Relaxed structures from a DFT study of Si3H8 adsorbed on Si-terminated NbSi2(10-12) precovered with 7.8 CH3 per nm²

They can include metastable forms and reference structures, such as a clean host or a free molecule. Learned potentials proposed many of the starting structures, and made any amorphous part.

A slab (C12H36Nb27Si60), relaxed in rev-vdW-DF2 with the first 45 atoms held:
135
Lattice="14.3393 0 0 -4.658 10.7008 0 0 0 27.5" pbc="T T F"
Si 10.837 1.617 6
Si 6.56 2.243 6.037
Si -0.275 5.184 6
Si 9.787 5.81 6.037
Si 2.952 8.751 6
Si -1.325 9.377 6.037
Si 13.782 0.504 6.487
Si 2.67 4.071 6.487
Si 5.897 7.638 6.487
Nb 8.364 0.541 6.881
Si 4.105 1.081 6.863
Nb 11.592 4.108 6.881
Si 7.332 4.648 6.863
Nb 0.479 7.674 6.881
Si 10.559 8.215 6.863
Nb 0.284 2.986 7.313
Nb 3.511 6.553 7.313
Nb 6.738 10.12 7.313
Nb 1.702 0.082 7.744
Nb 4.929 3.648 7.744
Nb 8.156 7.215 7.744
Si 9.119 3.031 7.763
Si -1.993 6.598 7.763
Si 1.234 10.165 7.763
Si 12.238 1.901 8.138
Si 1.126 5.468 8.138
Si 4.353 9.035 8.138
Si 6.803 2.023 8.588
Si 2.526 2.649 8.626
Si 10.03 5.59 8.588
Si 5.753 6.216 8.626
Si -1.082 9.157 8.588
Si 8.981 9.783 8.626
Si 9.748 0.911 9.076
Si -1.364 4.478 9.076
Si 1.863 8.045 9.076
Nb 4.331 0.947 9.47
Si 0.071 1.487 9.451
Nb 7.558 4.514 9.47
Si 3.298 5.054 9.451
Nb 10.785 8.081 9.47
Si 6.525 8.621 9.451
Nb 10.589 3.393 9.901
Nb -0.523 6.96 9.901
Nb 2.704 10.526 9.901
Nb 12.002 0.479 10.282
Si 5.063 3.443 10.329
Si 8.326 7.008 10.32
Nb 4.131 7.641 10.284
Si -2.797 10.589 10.331
Nb 0.912 4.068 10.403
Si 8.2 2.293 10.686
Si 11.425 5.867 10.673
Si 0.33 9.412 10.712
Si 1.747 6.668 11.097
Si 4.952 10.207 11.13
Si 5.968 6.009 11.219
Si 12.847 3.034 11.278
Si 9.186 9.558 11.284
Si 2.666 2.472 11.448
Si 5.661 1.358 11.797
Si 8.916 4.902 11.787
Si -2.191 8.486 11.789
Nb 0.256 1.268 12.008
Nb 3.573 5.022 11.957
Si -0.771 5.441 12.04
Nb 6.735 8.527 11.972
Si 10.383 1.891 12.129
Si 2.544 8.992 12.119
Nb 3.35 0.168 12.415
Nb 6.58 3.786 12.38
Nb 9.822 7.308 12.428
Nb 7.956 0.799 12.774
Nb 11.172 4.433 12.792
Si 4.448 7.58 12.85
Nb 0.177 7.879 12.836
Si 12.04 0.3 12.915
Si 1.288 4.989 13.222
Si 7.416 6.324 13.177
Si 4.236 2.87 13.315
Si -2.195 6.699 13.53
Si -3.594 9.953 13.454
Si 1.032 10.263 13.537
Si 8.878 3.077 13.605
Si 5.236 9.952 13.758
Si 2.454 6.989 13.967
H -1.489 4.011 14.179
Si 13.518 1.603 14.342
H 9.442 7.707 14.44
H 11.4 2.875 14.451
H 6.354 4.292 14.543
H 3.278 0.48 14.583
C 9.724 8.794 14.639
C 12.434 3.146 14.744
C 6.663 5.375 14.672
H 8.743 9.255 14.824
C -2.254 10.52 14.815
H 7.662 0.792 14.883
H 0.983 3.148 14.874
C 6.683 0.218 15.044
C 1.009 4.246 14.971
H 5.74 5.888 14.981
H -0.289 7.947 14.956
C -1.196 7.263 15.07
C 4.02 2.816 15.227
H 1.766 0.477 15.421
H -1.845 9.722 15.444
H 3.03 2.459 15.538
C 9.191 3.447 15.476
H 0.098 4.58 15.481
H 7.38 5.359 15.505
H 4.147 3.842 15.605
H 1.872 4.508 15.594
H -0.823 6.377 15.6
H 10.279 8.704 15.586
C 5.556 9.654 15.629
H 6.089 0.9 15.665
H 4.775 2.184 15.714
H 9.651 4.425 15.691
H -1.848 7.828 15.749
H 2.329 10.054 15.651
H 12.41 3.451 15.802
H 6.337 8.895 15.791
H 9.843 2.661 15.883
C 2.768 6.944 15.856
H 8.228 3.39 16.008
C 13.637 0.944 16.144
H 3.553 6.223 16.134
H 5.885 10.601 16.087
H 3.097 7.939 16.191
H 4.643 9.333 16.152
H 9.505 10.699 16.303
H 1.848 6.691 16.403
H 12.625 0.85 16.571
H -0.181 1.724 16.726
